DFT results

With GW (G0W0 from r²SCAN), we obtain for a (101̄0)-oriented surface of TlBr (thallium bromide) [P6₃/mmc, hexagonal] (11.6 Å thick) a calculated band gap of 4.4 eV. In experiments on bulk TlBr (cubic, Pm-3m), the band gap is 2.68 eV (298 K).